| formula | space group | case | functional | remark | result |
|---|---|---|---|---|---|
| Y/Nb co-substituted HfO2 (monoclinic, P21/c) with cation fractions of 6.25% and 6.25%, respectively | - | zero stress, one Hf28Y2Nb2O64 special quasirandom structure (SQS) | HSE06 | not checked against measurements | shortest edge of the pseudocubic cell 5.135 Å; middle edge of the pseudocubic cell 5.181 Å; longest edge of the pseudocubic cell 5.312 Å |
| CoYGe2 | Cmcm | r2SCAN-relaxed structure, c < a < b | HSE06 + Boltzmann transport with a constant mean free path | not checked against measurements | transverse orbital magnetoresistance Δρ/ρ (averaged over three axes, with field times mean free path at 100 T nm) 1.3 %; transverse orbital magnetoresistance Δρ/ρ (averaged over three axes, with field times mean free path at 1000 T nm) 37 %; longitudinal orbital magnetoresistance Δρ/ρ (averaged over three axes, with field times mean free path at 100 T nm) 0.65 %; longitudinal orbital magnetoresistance Δρ/ρ (averaged over three axes, with field times mean free path at 1000 T nm) 18 % |
| Ru3Al2B2 | Cmmm | r2SCAN structure, axes c < a < b | r2SCAN + Boltzmann transport with a constant relaxation time | this method missed its lab check on Hall coefficients for a constant mean free path | ordinary weak-field Hall coefficient at 295 K (negative if electron-like) (field along a) 1.51 ×10⁻¹⁰ m³/C; ordinary weak-field Hall coefficient at 295 K (negative if electron-like) (field along b) 2.09 ×10⁻¹⁰ m³/C; ordinary weak-field Hall coefficient at 295 K (negative if electron-like) (field along c) 3.90 ×10⁻¹⁰ m³/C; ordinary weak-field Hall coefficient at 295 K (negative if electron-like) (averaged over directions) 2.50 ×10⁻¹⁰ m³/C |
| amorphous 5:1:3 indium-gallium-zinc oxide | - | In atom (bonded to 4 O; to 5 O without the defect; 1.93 Å from the defect) at an O vacancy (charge 0; the missing O was bonded to 3 In and 1 Zn; nearest metals In at 1.7 Å, In at 1.9 Å, Zn at 2.2 Å, In at 2.7 Å and In at 3.5 Å) | r²SCAN | not checked against measurements; a learned potential made the glass; with the core hole its sign may differ | initial-state In 1s binding-energy shift (relative to its element's mean in the defect-free film) 0.62 eV; initial-state In 1s binding-energy shift (relative to the same atom without the defect) 0.47 eV |
| adsorbed SiH3 on β-Si3N4(0001) with surface densities of 6.0 nm⁻² NH2 and 6.0 nm⁻² NH | - | molecular adsorption, coverage 0.67 nm⁻² | ωB97M-V//r2SCAN+rVV10 | not checked against measurements | adsorption energy (negative if bound) -0.26 eV |
| silicon (Si) | Fd-3m | ordered alloy with In substituting for 1 of 16 Si atoms, electrically neutral F-43m cell of Si15In, shear loading along [11-2] on (111), fully relaxed apart from the imposed shear | r²SCAN | - | strain energy (at 42% shear strain) 312.0 meV/atom |
| bare Ru(0001) | - | reaction [C6H17N2Si]* + Ru(dmbd)(CO)3 → [C6H17N2Si]Ru(dmbd)(CO)2* + CO (Ru(dmbd)(CO)3 = tricarbonyl(2,3-dimethylbutadiene)ruthenium) at a full inhibitor layer of bis(dimethylamino)dimethylsilane (bound by SiMe2(NMe2)2 → SiC6H17N2* + ½ H2; 1.9 per nm²), 1.57 nm² cell, gas at 10 Pa | transition-state theory on optB88-vdW//r2SCAN+rVV10 | not checked against measurements; an unconfirmed saddle; with estimated vibrations | log10 of the rate constant of the reaction from the adsorbed state in s⁻¹ (250 °C) -2.9 |
| cleavage of the Si–O bond by H3PO4 in water for the Si(OH)3-OSiF3 cluster model of SiO2 | - | explicit solvation by 3 further H2O, 1 mol dm⁻³ etchant, by an associative mechanism | PBE0-D3(BJ)/SMD//B3LYP-D4 | this method missed its lab check | Gibbs energy barrier at 25 °C (largest rise from the reactants or any minimum reached first) 64.0 kJ/mol; log10 of the Eyring rate per bond in s⁻¹ (25 °C, 1 mol/L of etchant) 1.6 |